Calculated properties

BEEF-vdW gives orthorhombic ordered In₀.₇₅Al₀.₂₅As₀.₅Sb₀.₅ (#35) (+1% uniaxial strain along [010], other dimensions held) (remark: doubtful: differences from other cells or methods may come from unequal k-meshes, smearings or other settings; without LO-TO splitting) a highest zone-center phonon frequency of 286 cm-1. MACE-MPA-0 (machine-learned potential) predicts that Sc2HfCu (P4/mmm) (-0.5% uniaxial strain along [001]) (remark: without LO-TO splitting) has a highest zone-center phonon frequency of 174 cm-1. rVV10 gives triclinic SeOF₂ (#1) (remark: without LO-TO splitting) a highest zone-center phonon frequency of 931 cm-1. PBEsol predicts that two-layer pseudowollastonite (CaSiO₃) (+1.2% uniaxial strain along [001]) (remark: without LO-TO splitting) has a highest zone-center phonon frequency of 1138 cm-1. MACE-MPA-0 (machine-learned potential) gives Ta2Mo3IrAl2 (P4mm) (remark: without LO-TO splitting) a highest zone-center phonon frequency of 269 cm-1. PBEsol gives tetragonal ZrRuZn₂ (#123) (remark: without LO-TO splitting) a highest zone-center phonon frequency of 246 cm-1. r²SCAN+D4 predicts that trigonal NaLiCdO₂ (#156) (-1.5% biaxial strain in the (11-20) plane) (remark: without LO-TO splitting) has a highest zone-center phonon frequency of 512 cm-1. PBEsol predicts that orthorhombic AgBF₄ (#63) (remark: without LO-TO splitting) has a highest zone-center phonon frequency of 1049 cm-1.